We ran SevenNet-0 (machine-learned potential) on CuZn2O3 (P63mc) and found that its volume is 12.2 Å³ per atom.